r2SCAN meta-GGA predicts that Li on Zn's site next to interstitial H in wurtzite ZnO (P63mc) (charge 0, C3v symmetry, local vibrational mode: the highest of 5, mainly a stretch of O-H) has a Δω_harm (H→D at the defect) of -1020.4 cm-1, a harmonic H/D frequency ratio with the defect's H replaced by D of 1.376 and a harmonic isotopic shift on replacing ¹⁶O with ¹⁸O at a site 0.97 Å from the defect's H of -11.6 cm-1.
r2SCAN meta-GGA predicts that the Hᵢ-V_{O} associate in sapphire (Al₂O₃) (charge +1, C2 symmetry, local vibrational mode: the highest of 3) (remark: the H fills the vacancy) has a Δω_harm (H→D at the defect) of -335.2 cm-1 and a harmonic H/D frequency ratio with the defect's H replaced by D of 1.361.
r2SCAN meta-GGA gives the Si_{N}-Hf_{Si} associate in beta-Si₃N₄ (charge +4, Cs symmetry, local vibrational mode: the 2nd highest of 4 found about its light atoms, mostly of atoms other than the defect's Si, in a phonon gap) (remark: its lab check passed, but had no case like this; further local modes may be missing) a harmonic vibrational frequency shift on substituting ³⁰Si for the defect's ²⁸Si of -0.6 cm-1.
r2SCAN meta-GGA predicts that the Oᵢ-B_{C} associate in 4H-SiC (#186) (4H polytype, charge -1, Cs symmetry, local vibrational mode: the 2nd highest of 2) (remark: may lie within the host's longitudinal optical band) has a Δω_harm (¹¹B→¹⁰B at defect B) of 24.3 cm-1 and a harmonic ¹⁶O → ¹⁸O isotope shift for the defect O atom of -7.1 cm-1.
r2SCAN meta-GGA predicts that the Li_{Ga}-Ca_{Ga} associate in wurtzite GaN (#186) (charge -2, Cs symmetry, local vibrational mode: the 5th highest of 5 found about its light atoms, in a phonon gap) (remark: its lab check passed, but had no case like this; the defect has a further local mode, which wasn't calculated; further local modes may be missing) has a change in harmonic vibrational wavenumber on substituting ⁶Li for ⁷Li in the defect of 11.4 cm-1.
r2SCAN meta-GGA gives a vacancy of S next to interstitial H in 2H-WS2 (P63/mmc) (2H polytype, at the measured lattice, charge +1, C3v symmetry, local vibrational mode: the highest of 2) a Δω_harm (H→D at the defect) of -321.9 cm-1 and a harmonic H/D frequency ratio with the defect's H replaced by D of 1.410.
r2SCAN meta-GGA gives C on Si's site next to Pt on Si's site in diamond cubic Si (Fd-3m) (charge 0, C3v symmetry, local vibrational mode: the highest of 2, 2-fold degenerate) a change in harmonic wavenumber when the defect's carbon-12 atom is replaced by carbon-13 of -18.9 cm-1.
r2SCAN meta-GGA gives C on Si's site next to interstitial Na in α-quartz SiO2 (P3221) (charge 0, C1 symmetry, local vibrational mode: the 2nd highest of 2, in a phonon gap) (remark: its lab check passed, but had no case like this; may lie within the host's longitudinal optical band) a change in harmonic wavenumber when the defect's carbon-12 atom is replaced by carbon-13 of -7.4 cm-1 and a harmonic isotopic shift on replacing ¹⁶O with ¹⁸O at a site 1.39 Å from the defect's C of -7.9 cm-1.
r2SCAN meta-GGA gives Al on Hf's site next to interstitial H in monoclinic HfO2 (P21/c) (charge -2, C1 symmetry, local vibrational mode: the 2nd highest of 3) a Δω_harm (H→D at the defect) of -360.3 cm-1 and a harmonic H/D frequency ratio with the defect's H replaced by D of 1.378.
r2SCAN meta-GGA predicts that the Si_{Ga}-Li_{Zn} associate in InGaZnO₄ (#10) (Ga and Zn ordered in rows, charge 0, C1 symmetry, local vibrational mode: the highest of 4) (remark: its lab check passed, but had no case like this) has a harmonic vibrational frequency shift on substituting ³⁰Si for the defect's ²⁸Si of -13.0 cm-1.
r2SCAN meta-GGA predicts that the Zr_{Ga}-C_{O} associate in beta-Ga₂O₃ (#12) (charge -1, at a 6-fold site of Ga and a 4-fold site of O, C1 symmetry, local vibrational mode: the only one, mainly a stretch of Ga-C) (remark: its lab check passed, but had no case like this) has a change in harmonic wavenumber when the defect's carbon-12 atom is replaced by carbon-13 of -32.2 cm-1.